LAK on r2SCAN geometries run on F-43m InSb containing 2.3×10²⁰ cm⁻³ of Te_Sb defects (1.56% of Sb sites), non-SOC calculation, ordered array of charge-neutral dopants, undoped r2SCAN+rVV10 cell parameters (remark: not checked against measurements; the sampled k-points may miss some valleys) finished: Fermi level relative to the conduction band minimum = 0.766 eV
LAK on r2SCAN geometries run on cubic SrTiO3 (Pm-3m) with a 12.5% Y fraction on the Sr sublattice (2.1×10²¹ cm⁻³), without spin-orbit coupling, periodic arrangement of neutral dopant atoms, undoped bulk r2SCAN cell dimensions (remark: not checked against measurements; forms that distort the whole host were lower) finished: Fermi energy above the conduction band edge for jellium doping of the pure host to the same electron density = 0.221 eV
TASK on r2SCAN geometries run on CdTe (F-43m) with Br on 3.12% of the Te sites (4.5×10²⁰ cm⁻³), periodic array of neutral dopants, at the undoped r2SCAN+rVV10 lattice, no spin-orbit coupling (remark: not checked against measurements; the sampled k-points may miss some valleys) finished: Fermi energy above the conduction band edge for jellium doping of the pure host to the same electron density = 0.888 eV
r2SCAN run on F-43m InSb containing 4.5×10²⁰ cm⁻³ of S_Sb defects (3.12% of Sb sites), non-SOC calculation, ordered array of charge-neutral dopants, undoped r2SCAN+rVV10 cell parameters (remark: not checked against measurements; the sampled k-points may miss some valleys) finished: Fermi energy above the conduction band edge for jellium doping of the pure host to the same electron density = 0.938 eV
r2SCAN run on InAlP2, P-4m2 phase, with 3.12% of P replaced by S (6.8 × 10^20 cm^-3), non-SOC calculation, ordered alloy host at its undoped r2SCAN lattice constants, periodic neutral impurity array (remark: not checked against measurements) finished: height of the Fermi level above the conduction band bottom for rigid-band doping of the pure crystal to the same free-electron density = 0.264 eV, density of states at EF with the host bands unperturbed and EF shifted to give the same electron concentration = 4.8e+21 per eV per cm³
LAK on r2SCAN geometries run on anatase TiO2 (I41/amd) with Cl on 0.781% of the O sites (4.6×10²⁰ cm⁻³), periodic array of neutral dopants, at the undoped r2SCAN lattice, site symmetry m, no spin-orbit coupling (remark: not checked against measurements; another form is close in energy, and other methods may prefer it) finished: height of the Fermi level above the conduction band bottom for rigid-band doping of the pure crystal to the same free-electron density = 0.206 eV, density of states at EF with the host bands unperturbed and EF shifted to give the same electron concentration = 3.7e+21 per eV per cm³
r2SCAN run on β-Ga2O3 (C2/m) with substitutional Re_Ga at a concentration of 1.6×10²¹ cm⁻³ (4.17% of Ga sites), charge-neutral periodic doping, site bonded to 6 oxygen atoms, cell fixed to the undoped r2SCAN lattice, dopant site symmetry m, no spin-orbit interaction (remark: not checked against measurements; dopant states pin the Fermi level, so the carrier count is an estimate) finished: Fermi level relative to the conduction band minimum = 0.587 eV
r2SCAN run on F-43m CdTe containing 2.3×10²⁰ cm⁻³ of I_Te defects (1.56% of Te sites), non-SOC calculation, ordered array of charge-neutral dopants, undoped r2SCAN+rVV10 cell parameters (remark: not checked against measurements) finished: Fermi level relative to the conduction band minimum = 0.769 eV
HSE06 on r2SCAN geometries run on wurtzite CdS (P63mc) with Ga on 6.25% of the Cd sites (1.2×10²¹ cm⁻³), periodic array of neutral dopants, at the undoped r2SCAN+rVV10 lattice, no spin-orbit coupling (remark: not checked against measurements) finished: height of the Fermi level above the conduction band bottom for rigid-band doping of the pure crystal to the same free-electron density = 1.377 eV, density of states at EF with the host bands unperturbed and EF shifted to give the same electron concentration = 2.2e+21 per eV per cm³
HSE06 on r2SCAN geometries run on F-43m AlAs containing 3.4×10²⁰ cm⁻³ of Se_As defects (1.56% of As sites), without spin-orbit coupling, periodic arrangement of neutral dopant atoms, undoped bulk r2SCAN cell dimensions (remark: not checked against measurements) finished: Fermi level relative to the conduction band minimum = 0.222 eV
LAK on r2SCAN geometries run on F-43m GaSb containing 5.5×10²⁰ cm⁻³ of Se_Sb defects (3.12% of Sb sites), non-SOC calculation, ordered array of charge-neutral dopants, undoped r2SCAN+rVV10 cell parameters (remark: not checked against measurements; the sampled k-points may miss some valleys) finished: Fermi energy above the conduction band edge for jellium doping of the pure host to the same electron density = 0.462 eV
TASK on r2SCAN geometries run on BP (F-43m) at 3.12% Sn occupancy of the B site (1.3×10²¹ Sn atoms per cm³), without spin-orbit coupling, periodic arrangement of neutral dopant atoms, undoped bulk r2SCAN cell dimensions (remark: not checked against measurements) finished: Fermi energy above the conduction band edge for jellium doping of the pure host to the same electron density = 0.318 eV
TASK on r2SCAN geometries run on β-Ga2O3 (C2/m) containing P_Ga defects at 6.3×10²⁰ cm⁻³ (1.67% of all Ga sites), charge-neutral periodic doping, site bonded to 4 oxygen atoms, cell fixed to the undoped r2SCAN lattice, dopant site symmetry m, no spin-orbit interaction (remark: not checked against measurements) finished: Fermi energy above the conduction band edge for jellium doping of the pure host to the same electron density = 1.142 eV
HSE06 on r2SCAN geometries run on BP (F-43m) with Ge on 1.56% of the B sites (6.7×10²⁰ cm⁻³), periodic array of neutral dopants, at the undoped r2SCAN lattice, no spin-orbit coupling (remark: not checked against measurements) finished: height of the Fermi level above the conduction band bottom for rigid-band doping of the pure crystal to the same free-electron density = 0.200 eV, density of states at EF with the host bands unperturbed and EF shifted to give the same electron concentration = 5.2e+21 per eV per cm³
r2SCAN run on chlorine-doped TiO2 in the anatase (I41/amd) structure (Cl on 1.56% of O sites, 9.1×10²⁰ Cl atoms per cm³), periodic charge-neutral dopants, lattice of the undoped crystal from r2SCAN, site point group m, no spin-orbit coupling (remark: not checked against measurements; another form is close in energy, and other methods may prefer it) finished: Fermi energy above the conduction band edge for jellium doping of the pure host to the same electron density = 0.317 eV
LAK on r2SCAN geometries run on F-43m BP containing 6.7×10²⁰ cm⁻³ of Te_P defects (1.56% of P sites), without spin-orbit coupling, periodic arrangement of neutral dopant atoms, undoped bulk r2SCAN cell dimensions (remark: not checked against measurements) finished: Fermi level relative to the conduction band minimum = 0.187 eV